DFT results

Compound, Symmetry, Case, Method, Remark, Result, observed
orthorhombic LaTaO₄, -, -, DFT-PBE, -, ΔEf -3.26 eV/atom, -
HfWTiN3, Imm2, -, DFT-PBEsol, -, cell volume per atom 10.2 Å3/atom, -
InGa2AlAs4, Pm, -, DFT (LDA), -, theoretical minimum direct energy gap 0.297 eV, -
Ti₇NiSi₈, "Pm, No. 6", -, DFT-r2SCAN, -, minimum distance from Ti to its nearest neighbors 2.497 angstrom; longest Ti–X distance (X = first-shell neighbor) 2.854 angstrom, -
ordered Zr₀.₅Ti₀.₅Si, "Pmc2₁, No. 26", uniaxial strain ε = -2% along [100], DFT (LDA), -, density of states within about 0.2 eV of the Fermi energy 0.319 states/eV per atom; E_strained − E_unstrained 4.329 meV per atom; σ_uniaxial (tensile > 0) -4.219 GPa, -
ZrTi₂, "P6/mmm, No. 191", (0001)-plane biaxial strain: +1.5%, DFT-PBEsol, -, cell volume per atom 19.0 Å3/atom, -
Mg₂CrSeO₈, "Amm2, No. 38", -, PET-OMat-S (machine-learned potential), -, cell volume per atom 12.7 Å3/atom, -
Pb₂TiSnO₆, "Fm3̄m, No. 225", -, AM05, -, cell volume per atom 13.0 Å3/atom, -
In3NPAs, Cm, +0.8% uniaxial strain along [001], PET-OMAD-S (machine-learned potential), -, E_strained − E_unstrained 0.227 meV per atom; σ_uniaxial (tensile > 0) 0.416 GPa, -
ordered W₀.₇₅Mo₀.₂₅Se₂, "Imm2, No. 44", -, DFT-r2SCAN, -, theoretical minimum direct energy gap 1.320 eV, -
MgTiO₃, "C2/m, No. 12", (001)-plane biaxial strain: +1%, DFT-PBEsol, doubtful, electron effective mass m* 4.91 m_0, -
MgCdSn2O4, P4mm, -, rev-vdW-DF2, doubtful, hole eff. mass (directional harmonic avg.) 1.953 m_0, -
CdSn4SeTe4, Fmm2, on the lattice of PbSn4SeTe4, DFT-PBE, -, density of states within about 0.2 eV of the Fermi energy 0.123 states/eV per atom, -
YLuAlN₃, "Imm2, No. 44", 4 GPa, DFT-PBE, -, cell volume per atom 12.2 Å3/atom, -
anti-K2NiF4-type Ca₄Bi₂O, -, -, PET-OMat-S (machine-learned potential), -, GH 28.58 GPa; isotropic Young's modulus in the Voigt–Reuss–Hill (VRH) scheme 70.54 GPa; elastic modulus C11 87.20 GPa; elastic modulus C12 23.79 GPa; elastic modulus C13 25.06 GPa; elastic modulus C33 76.02 GPa, -
YInGa₂O₆, "R3, No. 146", -, SevenNet-l3i5 (machine-learned potential), -, lowest optical phonon frequency at Γ (imaginary shown as negative) 136.5 cm-1, -
Ti₄AlN₃ MAX phase, -, (0001)-plane biaxial strain: +0.8%, CHGNet 0.3.0 (machine-learned potential), -, E_strained − E_unstrained 0.932 meV per atom; direction-averaged in-plane stress σip (positive for tension) 1.558 GPa, -
In6Se5S, -, "sheet, -1% biaxial strain in its plane", DFT-r2SCAN, -, theoretical band gap Eg 2.16 eV, -
Fe₆PtAg, "P4/mmm, No. 123", -, PET-OMat-S (machine-learned potential), doubtful: it relaxed to a cell whose proportions differ from the given one's by over 8%, lowest optical phonon frequency at Γ (imaginary shown as negative) 107.9 cm-1, -
YNbO₄, "I4̄m2, No. 119", (100)-plane biaxial strain: -1.2%, DFT-PBEsol, -, lattice parameter c 10.81 angstrom; mass per unit volume 4.757 g cm⁻³; mean distance to the closest neighbouring atom 1.997 angstrom; minimum distance from Y to its nearest neighbors 2.122 angstrom; longest Y–X distance (X = first-shell neighbor) 2.139 angstrom; relative change in the (100) interplanar spacing 0.827 %, unstrained YNbO4 (C2/c): density 5.52 g/cm³
CaHgC2O6, R-3, -, DFT-PBEsol, -, hole eff. mass (directional harmonic avg.) 1.811 m_0; GH 21.19 GPa; isotropic Young's modulus in the Voigt–Reuss–Hill (VRH) scheme 58.56 GPa; elastic modulus C11 137.7 GPa; elastic modulus C12 91.56 GPa, -
GaAlAsSb, "R3m, No. 160", (0001)-plane biaxial strain: +0.8%, DFT-PBE, -, cell volume per atom 27.4 Å3/atom, -
Pb3CdSn2Se6, Cmmm, -, SevenNet-0 (machine-learned potential), without LO-TO splitting, ω_max(Γ) 136 cm-1, -
AlB₇N₈, "Cmm2, No. 35", uniaxial strain ε = -1.5% along [100], PBE+D3(BJ), -, cell volume per atom 9.3 Å3/atom, -